formula & case & functional & remark & bond length d(O-Si) [angstrom] & d(O–Si_ads) [angstrom] \\
\hline
silanol-terminated SiO$_{2}$ (α-cristobalite, (101) face) with 4.9 single ≡Si–OH sites per nm² & surface O atom (bonded to Si, and to Si of the adsorbate; 0.3 Å below the adsorbate-free surface's top heavy atom) beside the adsorbed product of the step O-Si(OEt)3* → O-SiH(OEt)2* + MeCH=O (earlier: Si(OEt)4 binds at O-H and loses OEt as EtOH), coverage 0.61 per nm² & r2SCAN+rVV10 & the product may have lower forms & 1.62 & 1.61 \\